Simulation summary

Calculations on tetragonal barium yttrium fluoride BaYF$_5$ [P4/mmm, tetragonal] (ε$_{biax}$ = -0.75% in the (001) plane) with r²SCAN yield a strain perpendicular to the (001) plane of 0.678 %.

With r²SCAN, we obtain for monoclinic BaGeAs$_2$O$_8$ [C2/m, monoclinic] (ε$_{biax}$ = -2% in the (001) plane) a strain perpendicular to the (001) plane of 1.120 %.

With r²SCAN, we obtain for tetragonal intermetallic AgCu$_8$ [I4/mmm, tetragonal] (ε$_{biax}$ = +2.4% in the (001) plane) a strain perpendicular to the (001) plane of -3.915 %.

With r²SCAN, we obtain for tetragonal Bi$_2$O$_2$Te [I4/mmm, tetragonal] (ε$_{biax}$ = -0.8% in the (001) plane) a strain perpendicular to the (001) plane of 0.705 %.

With r²SCAN, we obtain for tetragonal scandium indium aluminum nitride ScInAl$_2$N$_4$ [P$\bar{4}$m2, tetragonal] (ε$_{biax}$ = +2.4% in the (001) plane) a strain perpendicular to the (001) plane of -3.198 %.

With r²SCAN, we obtain for tetragonal Pd$_8$TeS [P$\bar{4}$, tetragonal] (ε$_{biax}$ = -0.8% in the (001) plane) a strain perpendicular to the (001) plane of 1.206 %.

With HSE, we obtain for stannite-type CuMn$_2$InSe$_4$ (ε$_{biax}$ = -2.25% in the (001) plane) a strain perpendicular to the (001) plane of 2.862 %.

Calculations on tetragonal intermetallic TaFePtPd [I$\bar{4}$m2, tetragonal] (ε$_{biax}$ = -1% in the (001) plane) with r²SCAN yield a strain perpendicular to the (001) plane of 1.043 %.

Calculations on Al2Se5 [I4/m] (+1% biaxial strain in the (001) plane) with r²SCAN yield a strain perpendicular to the (001) plane of -0.296 %.

With r²SCAN+rVV10, we obtain for PdSeO3 [P21/m] (-1.6% biaxial strain in the (001) plane) (remark: doubtful: the result may have an error that comes from the set-up or the analysis) a strain perpendicular to the (001) plane of 2.482 %.

With r²SCAN, we obtain for In3GaN4 [I-42m] (+1% biaxial strain in the (001) plane) a strain perpendicular to the (001) plane of -1.317 %.

Calculations on tetragonal indium aluminum antimonide InAl$_4$Sb$_5$ [I$\bar{4}$m2, tetragonal] (ε$_{biax}$ = -0.8% in the (001) plane) with r²SCAN yield a strain perpendicular to the (001) plane of 0.771 %.